Computed values

amorphous InGaZnO4 (cooled at 3 K/ps), Ga atom (bonded to 5 O at 1.89 to 2.02 Å), defect-free, quenched sample 8 | HSE06 on r2SCAN geometries (remark: such values missed their lab check; a learned potential made the glass) | gallium-71 quadrupolar coupling C_Q 12.3 MHz
amorphous Ga2O3, Ga atom (bonded to 5 O; 2.60 Å from the defect) at interstitial H (charge +1; as a hydroxyl; nearest metals Ga at 2.4 Å, Ga at 2.6 Å, Ga at 2.6 Å, Ga at 3.1 Å and Ga at 3.4 Å) | r2SCAN (remark: such values missed their lab check; a learned potential made the glass; includes a lasting rearrangement of the glass) | gallium-71 quadrupolar coupling C_Q -21.1 MHz | quadrupolar asymmetry 0.44